compound & functional & intra-adsorbate Mo–C bond length [Å] & intra-adsorbate C–O bond length [Å] \\
\hline
Mo(CO)6 adsorbed on Si-terminated Mo5Si3(110) & rev-vdW-DF2 & 2.06 & 1.15 \\